SrBiSbO6 (space group P312) by HSEsol (remark: doubtful: it includes the strain energy of another functional's geometry) → formation energy referenced to the P-31m phases of SrBi2O6 and SrSb2O6 3.916 meV/atom